Within VASP (mBJ), 20 um 2H-BP with 2E15/cm3 doping (remark: an upper limit) is found to have a log₁₀ tunnelling current density at breakdown of -20 A/cm².
Within VASP (mBJ), a layer of sphalerite-structure SiC 20 micrometres thick containing 7 × 10¹⁵ dopants per cubic centimetre (remark: an upper limit) is found to have a log₁₀ tunnelling current density at breakdown of -20 A/cm².